Task: estimate the DD-PBE0 on HSE06 geometries result for a substitutional Mn impurity at the Ge site in rutile germanium dioxide (charge -1, spin 2, about D2h symmetry, nucleus: Ge with 6 O at 1.81 to 1.92 Å, 3.45 Å from the atom with the most spin, mean of 4 alike).
Answer: quadrupole coupling eQVzz/h of ⁷³Ge 34.4 MHz and net spin on the atom (in its Voronoi cell) 0.004 electrons